First-principles data

compound, space group, system, theory, isotropic surface stress f (tensile positive) [N/m]
C8H16Mn3N6O16, P-1, "(110)-oriented surface, terminated by half a layer of H, with half a layer of H and OH beneath", r2SCAN+U+rVV10, 0.4
FeB-type BMn, Pnma, "(210)-oriented surface, B-terminated, with Mn beneath", r2SCAN, 2.5
Sr2CoRhO5, Cmc21, "(010) surface, ending in half a plane of O over Co", r2SCAN+U, 0.9
CaCoNiSi2, I-4m2, "(001)-oriented surface, terminated by half a layer of Ca, with Si beneath", r2SCAN, 0.4
D03 Fe3Co, Fm-3m, "(110) surface, ending in Fe3Co over Fe3Co", r2SCAN, 2.0
SbTaZr, I4/mmm, "(101)-oriented surface, terminated by half a layer of Ta, with Sb beneath", r2SCAN, 0.9
GeNbRh, Pnma, "(001)-oriented surface, Rh-terminated, with Ge beneath", r2SCAN, 3.6
COZr2, R-3m, "(0001)-oriented surface, terminated by half a layer of O, with Zr beneath", r2SCAN, 0.8
Cu2ZnSnS4, I-42m, "(001) surface, ending in half a plane of Cu over 2 S", r2SCAN, -0.1
CdAlSbTe, R3m, "(11-20) surface, ending in CdAlSbTe over CdAlSbTe", r2SCAN+rVV10, 0.5
BaP2Pd2Sr, P-3m1, "(10-12)-oriented surface, P-terminated, with Pd beneath", r2SCAN, 0.4
cubic Ag2O, Pn-3m, "(111) surface, ending in O over 4 Ag", r2SCAN, 0.7
Al21Pt8, I4_1/a, "(101)-oriented surface, Al-terminated, with PtAl2 beneath", r2SCAN, 1.9
La2AuSn2, C2/m, "(001) surface, ending in La over Sn", r2SCAN, 1.5
CCo2, Pnnm, "(010)-oriented surface, Co-terminated, with C beneath", r2SCAN, 1.9
CoPd3, P4/mmm, "(102)-oriented surface, Pd-terminated, with CoPd beneath", r2SCAN, 1.8